formula	space group	functional	wavelength (dip in reflectance) [nm]	reflectance (dip in reflectance) [%]
ScHfNiPt intermetallic	F-43m	r2SCAN	400	33
TiNb5Rh6 intermetallic	Immm	r2SCAN	470	53
LaGa2 intermetallic	P6/mmm	r2SCAN	570	42
BaRhPdBi2 intermetallic	P21/m	r2SCAN+rVV10	430	30